Relaxed structures from a DFT study of the gas-phase ligand exchange Sb(N(CH3)2)3 + AlCl3 → Sb(N(CH3)2)2Cl + Al(N(CH3)2)Cl2

They can include metastable forms and fragments. Learned potentials proposed many of the starting structures.

A free molecule (4 C, 1 Cl, 12 H, 2 N and 1 Sb atoms, singlet), relaxed in ωB97X-D3(BJ):
20
pbc="F F F"
Sb 0.999 -0.323 1.063
C -1.564 1.237 0.581
H -2.571 1.011 0.186
H -1.665 2.033 1.343
H -0.957 1.644 -0.238
N -0.957 0.037 1.13
C -1.674 -0.491 2.279
H -1.144 -1.358 2.706
H -2.681 -0.838 1.982
H -1.802 0.261 3.083
C 2.511 -0.822 -1.364
H 2.594 -1.507 -2.226
H 2.87 0.177 -1.68
H 3.196 -1.191 -0.581
N 1.144 -0.797 -0.87
C 0.187 -0.336 -1.858
H -0.834 -0.429 -1.464
H 0.359 0.715 -2.166
H 0.259 -0.967 -2.762
Cl 1.732 1.944 0.856

The products' complex (1 Al, 6 C, 3 Cl, 18 H, 3 N and 1 Sb atoms, singlet), relaxed in ωB97X-D3(BJ):
32
pbc="F F F"
Sb 0.693 1.201 -0.429
C -1.985 1.764 1.342
H -2.697 1.607 2.172
H -1.293 2.564 1.642
H -2.563 2.115 0.468
N -1.243 0.543 1.017
C -2.158 -0.51 0.56
H -2.785 -0.156 -0.273
H -1.597 -1.383 0.203
H -2.826 -0.842 1.374
C -1.371 0.715 -2.373
H -1.123 1.328 -3.262
H -1.845 1.378 -1.633
H -2.127 -0.03 -2.68
N -0.202 0.052 -1.808
C 0.513 -0.715 -2.816
H -0.162 -1.492 -3.219
H 0.865 -0.092 -3.66
H 1.391 -1.214 -2.39
C 2.771 0.048 1.491
H 3.548 -0.128 0.736
H 2.97 -0.572 2.38
H 2.798 1.102 1.794
N 1.436 -0.293 0.947
C 1.473 -1.651 0.367
H 0.501 -1.904 -0.074
H 1.704 -2.383 1.155
H 2.247 -1.703 -0.414
Al 0.019 -0.061 2.244
Cl 0.607 1.524 3.525
Cl 2.838 1.091 -1.579
Cl -0.399 -1.901 3.196

The reactants' complex (1 Al, 6 C, 3 Cl, 18 H, 3 N and 1 Sb atoms, singlet), relaxed in ωB97X-D3(BJ):
32
pbc="F F F"
Sb 0.326 0.873 0.764
C -2.146 0.306 2.301
H -2.227 -0.238 3.261
H -1.924 1.36 2.524
H -3.127 0.272 1.796
N -1.103 -0.276 1.473
C -1.291 -1.685 1.18
H -2.237 -1.854 0.638
H -0.461 -2.064 0.568
H -1.321 -2.274 2.116
C 0.677 1.911 -1.988
H 1.743 1.667 -1.867
H 0.483 2.889 -1.524
H 0.452 1.99 -3.06
N -0.19 0.881 -1.358
C -0.054 -0.419 -2.052
H -0.414 -0.318 -3.089
H 0.99 -0.758 -2.068
H -0.664 -1.173 -1.544
C 2.899 -0.363 -0.104
H 3.458 -1.298 -0.283
H 3.567 0.315 0.467
H 2.715 0.092 -1.086
N 1.651 -0.663 0.585
C 1.928 -1.321 1.86
H 1.002 -1.487 2.425
H 2.623 -0.742 2.502
H 2.394 -2.306 1.677
Al -2.035 1.502 -1.499
Cl -2.092 3.009 0.014
Cl -3.373 -0.101 -1.162
Cl -2.247 2.267 -3.466
